First-principles data

Al(CH2CHCH2)(N(CH3)2)2 on Al-terminated Ni2Al3(10-11) by rev-vdW-DF2 → maximum C-N bond length within the adsorbate 1.49 Å